Simulation summary

Formula & Symmetry & Functional & Result \\
\hline
Y2C electride & - & r²SCAN+rVV10 & share of sunlight that a flat surface absorbs 62 %; plasmonic quality −ε1/ε2 at 633 nm 0.00; reflectance at 633 nm 39 %; transmittance of daylight through a film 10 nm thick 46 %; contrast of the reflectance between polarisations at 633 nm 6 points \\
tetragonal ScTi3As2 & I4mm & r²SCAN & share of sunlight that a flat surface absorbs 46 %; plasmonic quality −ε1/ε2 at 633 nm 0.00; reflectance at 633 nm 50 %; transmittance of daylight through a film 10 nm thick 30 %; contrast of the reflectance between polarisations at 633 nm 5 points; ratio of the second-greatest to the greatest of the three principal plasma energies 1 \\
monoclinic Pd2IrTe4 & P2/m & r²SCAN+rVV10 & share of sunlight that a flat surface absorbs 41 %; ratio of the second-greatest to the greatest of the three principal plasma energies 0.86; mean absorption of a small sphere in water from 400 to 700 nm 20.2 μm² per μm³ \\
VNiSb & P63/mmc & r²SCAN & share of sunlight that a flat surface absorbs 46 %; plasmonic quality −ε1/ε2 at 633 nm 0.00; reflectance at 633 nm 48 %; transmittance of daylight through a film 10 nm thick 24 %; contrast of the reflectance between polarisations at 633 nm 4 points; mean ε2 of the transitions between bands from 800 to 2500 nm 31.1 \\
tetragonal SrZnBi2 & I4/mmm & r²SCAN & share of sunlight that a flat surface absorbs 48 %; plasmonic quality −ε1/ε2 at 555 nm 0.00; reflectance at 555 nm 44 %; transmittance of daylight through a film 10 nm thick 28 %; contrast of the reflectance between polarisations at 555 nm 3 points; ratio of the second-greatest to the greatest of the three principal plasma energies 1 \\
hexagonal CaZnPb & P63mc & r²SCAN & share of sunlight that a flat surface absorbs 43 %; plasmonic quality −ε1/ε2 at 532 nm 0.31; reflectance at 532 nm 70 %; transmittance of daylight through a film 10 nm thick 8 %; contrast of the reflectance between polarisations at 532 nm 9 points; ratio of the second-greatest to the greatest of the three principal plasma energies 1 \\
tetragonal SrPdN & P42/mmc & r²SCAN & share of sunlight that a flat surface absorbs 55 %; plasmonic quality −ε1/ε2 at 633 nm 0.00; reflectance at 633 nm 34 %; transmittance of daylight through a film 10 nm thick 68 % \\
tetragonal ordered Mg0.5Zn0.5Pd & I4/mmm & r²SCAN & share of sunlight that a flat surface absorbs 30 %; plasmonic quality −ε1/ε2 at 633 nm 0.75; reflectance at 633 nm 66 %; transmittance of daylight through a film 10 nm thick 38 %; contrast of the reflectance between polarisations at 633 nm 21 points; ratio of the second-greatest to the greatest of the three principal plasma energies 0.68 \\
Li2CaMg2Cd5 & P4/mmm & r²SCAN & share of sunlight that a flat surface absorbs 19 %; plasmonic quality −ε1/ε2 at 300 nm 2.01; reflectance at 300 nm 73 %; transmittance of daylight through a film 10 nm thick 29 %; contrast of the reflectance between polarisations at 300 nm 4 points; ratio of the second-greatest to the greatest of the three principal plasma energies 1 \\
Cs2Au & I4/mmm & r²SCAN+rVV10 & share of sunlight that a flat surface absorbs 71 %; plasmonic quality −ε1/ε2 at 1064 nm 0.45; reflectance at 1064 nm 52 %; transmittance of daylight through a film 10 nm thick 92 %; contrast of the reflectance between polarisations at 1064 nm 15 points \\
tetragonal Li2InSn & P4/mmm & r²SCAN+rVV10 & share of sunlight that a flat surface absorbs 15 %; plasmonic quality −ε1/ε2 at 633 nm 2.04; reflectance at 633 nm 86 %; transmittance of daylight through a film 10 nm thick 26 %; contrast of the reflectance between polarisations at 633 nm 9 points \\
trigonal Mg3CuZn5 & P-3m1 & r²SCAN & share of sunlight that a flat surface absorbs 25 %; plasmonic quality −ε1/ε2 at 300 nm 1.99; reflectance at 300 nm 76 %; transmittance of daylight through a film 10 nm thick 12 %; contrast of the reflectance between polarisations at 300 nm 4 points; ratio of the second-greatest to the greatest of the three principal plasma energies 1 \\
hexagonal CaAlB4 & P6/mmm & r²SCAN & share of sunlight that a flat surface absorbs 52 %; plasmonic quality −ε1/ε2 at 800 nm 0.33; reflectance at 800 nm 53 %; transmittance of daylight through a film 10 nm thick 54 %; contrast of the reflectance between polarisations at 800 nm 5 points \\
hexagonal Ag3Sn2Sb & P63/mmc & r²SCAN & share of sunlight that a flat surface absorbs 19 %; plasmonic quality −ε1/ε2 at 633 nm 1.49; reflectance at 633 nm 81 %; transmittance of daylight through a film 10 nm thick 23 %; contrast of the reflectance between polarisations at 633 nm 6 points; mean ε2 of the transitions between bands from 800 to 2500 nm 53.1 \\
tetragonal NbPt & P4/mmm & r²SCAN & share of sunlight that a flat surface absorbs 36 %; plasmonic quality −ε1/ε2 at 633 nm 0.26; reflectance at 633 nm 65 %; transmittance of daylight through a film 10 nm thick 15 % \\
orthorhombic YNiAl2 & Cmcm & r²SCAN & share of sunlight that a flat surface absorbs 44 %; plasmonic quality −ε1/ε2 at 532 nm 0.10; reflectance at 532 nm 54 %; transmittance of daylight through a film 10 nm thick 24 %; contrast of the reflectance between polarisations at 532 nm 9 points \\